DFT results

When N16W4Y7Zr in No. 6 is calculated with r2SCAN, at 300 K with vibrations, the volume at 300 K with vibrations by r2SCAN is 15.23 Å³ per atom.